Q: What does PET-MAD-S 1.6 (machine-learned potential) give for Pt₃AuAl₈ in Pm3̄m?
A: The B0 is 115 GPa.

Task: estimate the DFT (LDA) result for BaLaPd₂Sb₂ in P3̄m1.
Answer: density of states N(E) averaged over approximately EF ± 0.2 eV 0.389 states/eV per atom

Q: What does mBEEF give for MgAl₅ in P6̄m2?
A: The calculated band gap Eg is 0.00 eV.

Q: What does DFT-PBEsol give for PtNiGe₂Si₂ in R3̄m (+2.4% uniaxial strain along [0001])?
A: The lowest optical phonon frequency at Γ (imaginary shown as negative) is 56.89 cm^-1.

Q: What does DFT-r2SCAN give for Mg₃BN₃ in P4/mmm?
A: The CBM effective mass is 0.30 m₀.

Q: What does r²SCAN+D3(BJ) give for LaBrI2 in P21/m (remark: doubtful)?
A: The CBM effective mass is 3.15 m₀.

Task: estimate the DFT-r2SCAN result for Li₇O₂Cl₃ in I4/mmm (at 3 GPa).
Answer: lowest optical phonon frequency at Γ (imaginary shown as negative) 114.6 cm^-1, average high-frequency dielectric constant 2.962, directionally averaged long-wavelength refractive index 1.721 and birefringence Δn (ne − no) -0.003

Task: estimate the DFT-HSE06 result for Ti₃AgGa₂ in P4/mmm.
Answer: volume 16.0 Å³ per atom

Task: estimate the vdW-DF-cx result for BaSrPtZn in R3m (remark: doubtful).
Answer: avg. Fermi velocity vF 2.981 10⁵ m/s

Q: What does PET-OMat-S (machine-learned potential) give for BaFeRhP₂ in I4̄m2 (+1% uniaxial strain along [001])?
A: The volume is 19.3 Å³ per atom.

Task: estimate the DFT-r2SCAN result for ordered Mg₀.₇₅Cd₀.₂₅Se in Cm.
Answer: G_Hill 16.79 GPa, E_VRH 45.36 GPa, maximum zone-centre vibrational frequency of the computational cell 312.3 cm^-1, mixing enthalpy with respect to P63mc CdSe and P63mc MgSe 2.487 meV/atom, νH 0.351 and longitudinal wave speed cL in a polycrystal 4.340 km/s

Q: What does DFT-r2SCAN give for NbRh2Zn in I4/mmm?
A: The volume is 14.6 Å³ per atom.

Q: What does PET-OMat-S (machine-learned potential) give for CaIr₂SiGe in I4mm (+2% biaxial strain in the (100) plane)?
A: The volume is 18.1 Å³ per atom.

Q: What does DFT-PBEsol give for Ba3SrHf4O12 in Amm2 (+1.2% biaxial strain in the (001) plane)?
A: The maximum distance from O to its first-shell neighbors is 2.109 angstrom and the out-of-plane strain ε⊥ for the (001) orientation is -0.715 %.

Task: estimate the DFT-PBEsol result for Cr₃PdN in Pm3̄m.
Answer: density of states N(E) averaged over approximately EF ± 0.4 eV 1.281 states/eV per atom and maximum zone-centre vibrational frequency of the computational cell 691.2 cm^-1

Q: What does DFT-PBEsol give for ordered Sr₁.₅Ca₀.₅Cu in P4/mmm?
A: The density of states N(E) averaged over approximately EF ± 0.2 eV is 0.945 states/eV per atom, the G_Hill is 14.41 GPa, the E_VRH is 36.01 GPa, the C11 is 50.81 GPa, the C12 is 8.86 GPa and the C13 is 13.38 GPa.

Q: What does DFT-r2SCAN give for Co₃NiV₂Si₆ in Fmm2?
A: The formation energy per atom is -0.44 eV atom⁻¹.

Task: estimate the RPA@r²SCAN result for ZrGe in P6₃/mmc.
Answer: relative total energy (Fm3̄m phase taken as zero) 154.2 meV/atom

Q: What does LAK give for MgYPdAg in F4̄3m?
A: The formation energy per atom is -0.44 eV atom⁻¹.

Task: estimate the PET-OMAD-S (machine-learned potential) result for Au3PS4 in I-42m.
Answer: volume 20.4 Å³ per atom

Task: estimate the BLYP result for Nb (+1.5% uniaxial strain along [001]).
Answer: in-plane ρ0 × λ (⊥ c) 3.999 10⁻¹⁶ Ω m², ρλ along the c-axis 4.057 10⁻¹⁶ Ω m², strain energy Es 1.440 meV/atom and stress along the uniaxial loading direction (positive for tension) 1.878 GPa

Task: estimate the DFT-r2SCAN result for Ti₂N in Cmcm.
Answer: electron-phonon resistivity at 300 K 17.6 uOhm cm

Q: What does r²SCAN+SOC give for Nb₂RuMo in C2/m?
A: The density of states N(E) averaged over approximately EF ± 0.2 eV is 0.697 states/eV per atom and the avg. Fermi velocity vF is 5.503 10⁵ m/s.

Task: estimate the LAK result for TiFeCuIn in F4̄3m (remark: not the ground state; doubtful).
Answer: density of states N(E) averaged over approximately EF ± 0.2 eV 0.447 states/eV per atom, avg. Fermi velocity vF 4.485 10⁵ m/s, spin polarization near the Fermi level -1.35 % and largest single-site spin moment (m_max) 2.847 μB

Task: estimate the rigid-ion Morse (force field) result for Sr6SnO8 in Fm-3m.
Answer: lowest optical phonon frequency at Γ (imaginary shown as negative) 77.52 cm^-1

Task: estimate the DFT-HSE06 result for In₂BiSbS₆ in Pmn2₁ (-0.75% biaxial strain in the (100) plane).
Answer: lowest optical phonon frequency at Γ (imaginary shown as negative) 20.53 cm^-1

Q: What does DFT-r2SCAN give for Na₂BaSrAs₂ in P4̄m2 (remark: doubtful)?
A: The average high-frequency dielectric constant is 5.904 and the directionally averaged long-wavelength refractive index is 2.430.

Q: What does AM05 give for Sn5S3Te2 in C2/m?
A: The formation energy per atom is -0.32 eV atom⁻¹.

Task: estimate the DFT-HSE06 result for HfNbZn₆ in P4/mmm.
Answer: calculated band gap Eg 0.00 eV

Task: estimate the DFT-r2SCAN result for MgHf₂Sn in P4/mmm.
Answer: density of states N(E) averaged over approximately EF ± 0.2 eV 0.674 states/eV per atom, avg. Fermi velocity vF 4.983 10⁵ m/s, G_Hill 55.61 GPa, E_VRH 140.4 GPa, C11 145.8 GPa and C12 81.78 GPa

Q: What does N12 give for SrMg2H6 in P4/mmm (at 16 GPa) (remark: without LO-TO splitting)?
A: The highest-frequency Γ mode without LO–TO splitting is 2405 cm^-1.

Task: estimate the r²SCAN+rVV10 result for WS₂ in P6₃mc.
Answer: calculated band gap Eg 0.00 eV
In the lab, WS2 (phase not stated) shows a band gap of 1.4 eV (indirect, multilayer).